Calculated properties

an O vacancy near the a-SiO2/monolayer-MoS2 interface (8.0 Å into the amorphous SiO2 from interface 1, total charge 0, reaction: Si-Si + H2 → Si-H + H-Si) was studied in r²SCAN+rVV10 (remark: one path at one site in one model; may include a change elsewhere in the stack; not checked against measurements), where its activation energy of the forward reaction equals 2.11 eV, its energy of the transition state relative to the final state equals 3.03 eV and its reaction energy equals -0.92 eV.
Within HSE06-D3(BJ)//r²SCAN+rVV10, the reaction Y(acac)* + F* + Sn(acac)2(g) → Y(acac)2* + SnF(acac)(g) at the added Y atom (originally bonded to 6 F) on YF3(010) + 1 YF3 unit (1.66 nm² slab cell) (remark: not checked against measurements) is found to have a ΔE of ligand uptake of -0.17 eV.
A Zn atom (neighbours O at 1.91, 1.99 and 2.05 Å; H at 1.69 Å; nearest metal Ga at 2.89 Å; 1.69 Å from the defect) at an O vacancy holding one H (charge -1; as H on metal; the missing O was bonded to 1 Ga and 3 Zn; nearest metals Ga at 1.6 Å, Zn at 1.7 Å, Zn at 2.1 Å, Zn at 2.2 Å and Zn at 3.0 Å) in gallium zinc oxide (amorphous, 1 Ga per 5 Zn) was studied in HSE06 ΔSCF on r²SCAN geometries (remark: not checked against measurements; a learned potential made the glass; it may ionize in a larger cell; metals trap two of the electrons, and in HSE06 such forms are almost never as stable as charge +1; without the cell's charged background, about 0.2 eV higher per unit of positive charge), where its Zn 2p chemical shift in binding energy, referenced to the average of all Zn sites in the defect-free film equals 0.23 eV.
Pca2₁ Hf0.25Zr0.75O2 with 6.25% Gd on cation sites, compensated by vacancies on 1.56% of O sites (no applied stress, random alloy modelled by one Zr23Hf7Gd2O63 SQS, single-domain, axis convention: 1 the longest axis, 3 parallel to P on the fluorite-referenced branch) was studied in PBEsol (remark: not checked against measurements), where its elastic tensor component C44 equals 78 GPa, its elastic tensor component C55 equals 74 GPa and its elastic tensor component C66 equals 108 GPa.
Within DD-RSH-CAM, Bi on Al's site in YAG (Y3Al5O12) [Ia-3d] (on the 16a site with 6 O neighbours at a mean 1.92 Å) is found to have a dNN(Bi–O) at q = +2 of 2.03 Å, a displacement of Bi from the lattice site in charge state +2 of 0.00 Å, a dNN(Bi–O) at q = 0 of 2.25 Å and a displacement of Bi from the lattice site in charge state 0 of 0.00 Å.
Within r²SCAN+rVV10, zinc-blende Al0.67Sc0.33N co-doped with 4.17% Hf on the cation sublattice and 4.17% C on the anion sublattice (σ = 0, single SQS configuration, Al30Sc16Hf2C2N46) is found to have a cell volume divided by the number of cation sites of 23.76 Å^3.
Within HSE06, substitutional Mo on the C site in Si2CN4 [Aea2] (remark: the carriers may be the host's own; a charge may not be stable; a further charge may be stable) is found to have a lowest stable net charge of -3 e.
gaseous Mo(CO)2(PF3) (name: dicarbonyl(trifluorophosphine)molybdenum) was studied in binary-encounter-Bethe (BEB) theory on G0W0 levels//ωB97X-D3(BJ) (remark: not checked against measurements), where its total ionisation cross section σ_ion for 70 eV electrons equals 18.4 Å², its total ionisation cross section σ_ion for 100 eV electrons equals 18.6 Å², its total ionisation cross section σ_ion for 200 eV electrons equals 15.8 Å², its total ionisation cross section σ_ion for 500 eV electrons equals 9.86 Å² and its total ionisation cross section σ_ion for 1000 eV electrons equals 6.13 Å².
A Ga atom (bonded to 4 O; 3.84 Å from the defect) at an O vacancy holding one H (charge +1; as H on metal; the missing O was bonded to 2 Ga and 1 Zn; nearest metals Ga at 1.8 Å, Zn at 2.0 Å, Ga at 3.1 Å, Ga at 3.5 Å and Zn at 3.6 Å) in gallium zinc oxide (amorphous, 1 Ga per 1 Zn) was studied in LAK on r²SCAN geometries (remark: such values missed their lab check; a learned potential made the glass), where its NQCC C_Q for Ga-71 equals 17.4 MHz.
A Ti atom (in C6H18N3Ti; bonded to 3 N, and to Ge of the surface) of the adsorbed product of the step Ti(NMe2)4 → Ti(NMe2)3* + NMe2* on bare Ge(100), with buckled dimers (p(2×2)) (coverage 0.78 per nm²) was studied in r²SCAN+rVV10 (remark: the product may have lower forms), where its shortest Ti–N bond length equals 1.87 Å, its longest Ti-N bond distance equals 2.14 Å, its Ti–Ge bond length to the surface equals 2.59 Å and its z coordinate relative to the highest non-hydrogen atom of the slab without adsorbate equals 1.4 Å.
Nb migration by the interstitial mechanism in WN [Pm-3m] was studied in r²SCAN (remark: not checked against measurements; a lower path may be missing), where its Em along [001] equals 6.77 eV, its upper-bound activation energy for migration in three dimensions equals 7.56 eV and its transition-state solution energy of Nb, highest saddle, vs. elemental bulk Nb equals 6.14 eV.
the precursor complex in the gas-phase ligand metathesis of TiH2F2 with BH3 giving TiH3F and BH2F (spin singlet) was studied in ωB97X-D3(BJ), where its Mayer bond order of the additional H–B bond between the two reactants equals 0.64 and its overall charge on the first reactant's atoms by Hirshfeld (stockholder) partitioning equals 0.10 e.
Within BEEF-vdW on rev-vdW-DF2 geometries, an ordered monolayer of the phosphonic acid C6H6F9O3P (R-PO(OH)2 → RPO3H* + ½ H2, R = 1H,1H,2H,2H-perfluorohexyl) on adsorbate-free Ta(110) surface (1-molecule cell, 3.26 molecules/nm²) (remark: not checked against measurements) is found to have a grafting energy per molecule from the vapour onto the ungrafted surface (favourable when negative) of -3.09 eV and a work function of the bare surface of 4.99 eV.
the gas-phase oxidative addition NbHCp2 + H2 → NbH3Cp2 was studied in r²SCAN-D4 on a saddle from the learned potential OrbMol-v2 (remark: not checked against measurements; DFT didn't confirm this saddle), where its transition-state electronic energy relative to the separated reactants, triplet path equals 245.0 kJ mol⁻¹.
Within r²SCAN, Au at the coincidence interface of Cu(111) with N-terminated WC-type TaN(0001) (one solute atom per 0.66 nm², matched at 4:3 surface cells, rotated by 30°, TaN strained by -0.6% and -0.6%) (remark: not checked against measurements; an idealized interface, with no sites tried inside the TaN) is found to have a lowest segregation energy, referenced to a substitutional site in bulk Cu (negative values favour segregation) of -0.02 eV.
Within r²SCAN, the SiO2/4H-SiC(1-100) interface with one nearby C atom replaced by Si (0.2 Å into the amorphous SiO2 from interface 2, at a site bonded to 1 O + 3 Si, Fermi level at the VBM of 4H-SiC, against Si and graphite) (remark: one site in one model; not checked against measurements) is found to have a formation energy (q = +2) of 0.11 eV, a formation energy (q = 0) of 0.19 eV, a formation energy (q = -1) of 3.20 eV and a formation energy (q = -2) of 6.63 eV.